Co₂YP₂ [I4/mmm, No. 139] (-0.8% isotropic strain within the (100) plane) was studied in AM05, where its average DOS within approximately ±0.2 eV of the Fermi level equals 0.539 states/eV per atom, its DOS spin polarization near E_F equals -15.96 % and its maximum atom-resolved spin moment equals 0.588 Bohr magnetons.
Within r²SCAN, Ag₄NiRh [Pmmm, No. 47] (constrained to the RhPdAg₄ lattice) is found to have an average DOS within approximately ±0.2 eV of the Fermi level of 0.690 states/eV per atom and a maximum atom-resolved spin moment of 0.759 Bohr magnetons.
AlV₅ [Cmmm, No. 65] was studied in LDA, where its average DOS within approximately ±0.2 eV of the Fermi level equals 1.035 states/eV per atom.
NiCo₃ [Pm-3m, No. 221] (under 6 GPa pressure) was studied in revTPSS, where its average DOS within approximately ±0.2 eV of the Fermi level equals 0.992 states/eV per atom, its DOS spin polarization near E_F equals -70.67 % and its maximum atom-resolved spin moment equals 1.668 Bohr magnetons.
SrNiBr6 [R-3m] was studied in r²SCAN, where its average DOS within approximately ±0.2 eV of the Fermi level equals 0.204 states/eV per atom.
Within r²SCAN, Cu [Fm-3m] (+2% uniaxial strain along [110], other dimensions held) is found to have an average DOS within approximately ±0.2 eV of the Fermi level of 0.289 states/eV per atom, a mean Fermi speed of 11.34 10⁵ m/s, a ħω_p (directional average) of 9.155 eV, a ρ × λ (directional average) of 6.689 10⁻¹⁶ Ω m², an energy difference ΔE with respect to the unstrained lattice of 3.499 meV/atom and a σ (uniaxial, tension positive) of 4.806 GPa. In experiments on unstrained Cu (Fm-3m), the plasma energy is 9.3 eV (bulk, Drude parameter).
Within vdW-DF2, RhSrGe₃ [I4mm, No. 107] (under 7.5 GPa pressure) is found to have an average DOS within approximately ±0.2 eV of the Fermi level of 0.377 states/eV per atom.
InTi₂HfB [P4/mmm, No. 123] was studied in AM05, where its average DOS within approximately ±0.2 eV of the Fermi level equals 0.674 states/eV per atom.